LDA predicts that the (0 0 1) surface plane of perovskite yttrium orthoscandate (film thickness 8.1 Å) has an ionisation energy of 6.2 eV. r²SCAN+SOC gives the (1 1 0) surface plane of MnPd₄ (I4/m) (film thickness 4.3 Å) (remark: not the ground state) an electronic density of states near the Fermi level (within about 0.2 eV) of 1.078 states/eV per atom, a largest atomic spin magnetic moment of 4.227 μ_B and a highest atom-resolved orbital moment m_L in absolute value of 0.015 μ_B. GAM predicts that a W substitutional on Bi in BiCu₃Se₄ (I-42m) (site fraction 1/4) has an electronic density of states near the Fermi level (within about 0.4 eV) of 0.481 states/eV per atom. vdW-DF-cx gives As substituting for P in MgHgSn2P4 (I-4) (1 in 16) (remark: doubtful: it includes the strain energy of another functional's geometry) a substitutional energy of 0.0 eV. HSE06 gives a thin film exposing the (11-20) face of NiF₃ (nickel(III) fluoride) (around 10 angstroms thick, outermost fluorine swapped out for hydrogen) a largest atomic spin magnetic moment of 1.078 μ_B. r²SCAN+SOC predicts that the (11-20) surface plane of IrPd₅ (P-6m2) (film thickness 4.1 Å) has an electron work function of 4.7 eV. r²SCAN predicts that a Hg substitutional on Ga (next to 3 N and 1 P) in Al₅Ga₃N₄P₄ (Pm) (site fraction 1/6) has a substitutional energy of 1.8 eV. rev-vdW-DF2 predicts that Hf₃Te₂ (I4/mmm) has an electronic density of states near the Fermi level (within about 0.4 eV) of 0.640 states/eV per atom. PBEsol predicts that the (1 0 0) surface plane of BaCoO₃ (barium cobaltate) (Cmcm) (film thickness 8.5 Å) has a surface formation energy of 0.6 J/m². LDA predicts that the (110) surface of Ru3GeSi2 (P4/mmm) (6.2 Å film) has an electron work function of 5.1 eV. PBEsol predicts that a neutral Zr-on-Fe antisite defect in Al₈Fe₄Zr (I4/mmm) (26-atom supercell, elemental reference states) has an energy of formation of 2.5 eV. rVV10 predicts that a substitutional In impurity in Ag (metallic silver) (site fraction 1/27) (remark: doubtful: it includes the strain energy of another functional's geometry) has a substitutional energy of -0.1 eV. r²SCAN+rVV10+SOC gives CrS₄Sb₃Se₄ (C2/m) an electronic density of states near the Fermi level (within about 0.4 eV) of 0.284 states/eV per atom, a largest atomic spin magnetic moment of 2.810 μ_B and a highest atom-resolved orbital moment m_L in absolute value of 0.015 μ_B. HSE06 predicts that C₂Nb₃ (R-3c) has a calculated bandgap energy of 0.0 eV. r²SCAN gives a neutral V vacancy in Ta2VRu5 (Pbam) (32-atom cell) an average outward breathing displacement of the defect's nearest neighbours of -0.032 Å and a greatest distance moved by any host atom of 0.086 Å. BEEF-vdW gives Cs₂LiNaSeTe (I2₁2₁2₁) a V/N of 37 Å^3/atom.